Simulation summary

r²SCAN+U gives Ni11V8O32 in P-1 (remark: the magnetic order is undecided) a largest atomic moment of 1.65 μB, a magnetisation of 0.42 T, a size of the spin polarisation at Fermi level of 100 % and a lead of parallel spins over the best other order of 3 meV per magnetic atom.